At the r²SCAN level, Nb replacing Si (site 1 of 2) in 4H-silicon carbide (No. 186) (substitution level 1/16) shows a net spin moment of the cell of 1 μB and a largest spin moment on one atom of 0.443 μB.
According to rev-vdW-DF2, Br replacing S (site 1 of 4) in ZrTeS$_{4}$ (No. 31) (substitution level 1/16) (remark: doubtful) has a net spin moment of the cell of 0.103 μB and a largest spin moment on one atom of 0.031 μB.
According to GGA-PBEsol, Mo substituting for Ca in Ca4Al6O13 (I-43m) (1 in 8) has a net spin moment of the cell of 4 μB and a largest spin moment on one atom of 1.997 μB.
According to r²SCAN, Rh replacing Ag in silver tricyanomethanide (AgC$_{4}$N$_{3}$) (No. 46) (16.7% Rh doping) has a net spin moment of the cell of 2 μB and a largest spin moment on one atom of 1.428 μB.